First-principles data

wurtzite gallium mononitride (P63mc), (V_N–Mn_Ga) defect complex, charge +3, spin 2, about Cs symmetry, nucleus: Ga with 4 N at 1.92 to 1.99 Å, 3.13 Å from the atom with the most spin, mean of 2 alike; DFT-HSE06 (remark: the isotropic part lacks core polarization); ⁶⁹Ga isotropic hyperfine coupling 9.37 MHz; dipolar hyperfine coupling T(⁶⁹Ga) (A∥ = A_iso + 2T) 0.66 MHz
ZB gallium monoarsenide, (V_Ga–B_Ga) defect complex, charge -2, spin 1/2, about Cs symmetry, nucleus: Ga with 4 As at 2.45 to 2.49 Å, 6.1 Å from the atom with the most spin, mean of 2 alike; DD-PBE0 on HSE06 geometries (remark: the isotropic part lacks core polarization); ⁶⁹Ga isotropic hyperfine coupling 42.7 MHz; dipolar hyperfine coupling T(⁶⁹Ga) (A∥ = A_iso + 2T) 5.79 MHz
beta-gallia (C2/m), (Li_Ga–F_O) defect complex, charge +2, spin 3/2, on the Ga site with 4 O at a mean 1.84 Å and the O site with 4 Ga at a mean 2.01 Å, about Cs symmetry, nucleus: Ga with 6 O at 1.93 to 2.06 Å, 4.4 Å from the atom with the most spin, mean of 2 alike; PBEsol on HSE06 geometries (remark: the ground state is unsure; the isotropic part lacks core polarization); ⁶⁹Ga isotropic hyperfine coupling -19.2 MHz; dipolar hyperfine coupling T(⁶⁹Ga) (A∥ = A_iso + 2T) -0.20 MHz
zinc-blende gallium phosphide (F4̄3m, no. 216), technetium at the gallium position, charge -1, spin 1/2, about C3v symmetry, nucleus: Ga with 4 P at 2.37 Å, 3.81 Å from the atom with the most spin, mean of 6 alike; DD-PBE0 on HSE06 geometries (remark: the isotropic part lacks core polarization); ⁶⁹Ga isotropic hyperfine coupling 26.5 MHz; dipolar hyperfine coupling T(⁶⁹Ga) (A∥ = A_iso + 2T) 0.97 MHz
4H-carborundum (P63mc), (V_C–Ga_Si) defect complex, 4H polytype, charge 0, spin 1/2, on the hexagonal site of Si and the quasi-cubic site of C, about Cs symmetry, nucleus: Ga with 3 C at 1.98 to 2.00 Å, part of the defect, 3.11 Å from the atom with the most spin; r²SCAN on HSE06 geometries (remark: rough, as it's sensitive to the k-mesh; the isotropic part lacks core polarization; in a test radical the isotropic part was over 25% off the all-electron value); ⁶⁹Ga isotropic hyperfine coupling -46.7 MHz; dipolar hyperfine coupling T(⁶⁹Ga) (A∥ = A_iso + 2T) -3.80 MHz